DFT results

[HSE06] LaYCu2Hf4N8 in Amm2: elastic Debye temperature = 507.7 K
[PBEsol] FeCo4Ge, (100)-oriented slab, thickness ≈ 15 Å, indices referred to the ordered cell: density of states within about 0.2 eV of the Fermi level = 1.142 states/eV per atom, spin polarisation near the Fermi level = -56.47 %, largest spin moment on one atom = 2.425 μB
[rMS-RPBEl] ScRh2Ni in P4/mmm: density of states within about 0.4 eV of the Fermi level = 0.979 states/eV per atom
[PBEsol] La4RhPtTe2 in #10, neutral rhodium on the tellurium site (site 1 of 2), 32 atoms per supercell, pure elements as reference: defect formation energy = 3.02 eV
[AM05] Bi2GeO5 in Cm, As substituting for O (site 3 of 4), 1 in 20: net spin moment of the cell = 1 μB, largest spin moment on one atom = 0.334 μB
[r2SCAN] Mg2Pb5S4Se3 in Cm, P substituting for Se (site 2 of 3), 1 in 9: lattice constant a = 7.098 Å, lattice constant b = 4.098 Å, lattice constant c = 24.27 Å, mean distance from the doped site to its 6 nearest neighbours = 2.810 Å, change in volume per atom = -0.649 %
[r²SCAN+SOC] V6SnGe in Pm-3, Sb substituting for Sn, 1 in 4: substitution energy = -0.70 eV
[mBEEF] lithium orthoniobate (Li3NbO4) in #31: mean electron mass = 5.60 electron masses
[r²SCAN+SOC] Hf5TiN5 in C2/m: density of states within about 0.4 eV of the Fermi level = 0.383 states/eV per atom
[PBEsol+SOC] Ru2CoAl3 (100) in #129, film 4.1 angstroms in thickness: density of states within about 0.2 eV of the Fermi level = 1.314 states/eV per atom, largest spin moment on one atom = 1.117 μB, largest orbital moment on one atom, in size = 0.129 μB
[SG4] YbAu2Si2 in I4/mmm, (100) surface, 6.4 Å film (remark: doubtful: it includes the strain energy of another functional's geometry): surface energy = 1.21 J/m²
[r2SCAN] Mg2CdZnS4 in #121, substitutional gallium impurity at the cadmium site, site fraction 1/4: lattice constant a = 5.672 Å, lattice constant c = 11.15 Å, mean distance from the doped site to its 4 nearest neighbours = 2.491 Å, change in volume per atom = -0.231 %
[r²SCAN+rVV10] Hf2TaS3Te3 in #8, two-dimensional crystal, 2 layers thick: density of states within about 0.2 eV of the Fermi level = 0.402 states/eV per atom
[r2SCAN] TiPd3Zn2 in #123: lattice constant a = 2.879 Å, lattice constant c = 10.44 Å
[SOGGA] HfSnPtSe6 in #146, two-dimensional crystal, 1L nanosheet: mean electron mass = 1.28 electron masses
[HSE06] Ga6Sn (101) in #125, film 11.8 angstroms in thickness: work function = 4.19 eV
[r2SCAN] Pd9AuIn2 in #123, neutral palladium vacancy (site 2 of 4), supercell of 24 atoms: mean outward shift of the defect site's first shell of neighbours = -0.030 Å, largest shift of a host atom = 0.049 Å
[HSE06] Rb2PoCl6 (101) in #87, film 6.0 angstroms in thickness: surface energy = 0.04 J/m²
[HSE06] wurtzite ZnSe in P63mc: lattice constant a = 4.027 Å, lattice constant c = 6.604 Å [experimental value: a = 4.003, c = 6.54 Å (wurtzite)]
[HSE06] CsNaPtAs2 in Cmcm: volume = 27.9 Å³ per atom
[r²SCAN+rVV10] TiSnPt2Se8 in P-1, Sb substituting for Pt, 1 in 4: density of states within about 0.4 eV of the Fermi level = 0.249 states/eV per atom
[PBEsol] Pt3S4Te2 (010) in #12, film 11.3 angstroms in thickness: surface energy = 0.83 J/m²
[HSE06@PBE] Cd3SSeTe in Imm2, (100) surface, 8.7 Å film: ionization potential = 5.90 eV
[PBEsol] CuSbS in Pnma, (010) surface, 5.9 Å film: ionization potential = 4.86 eV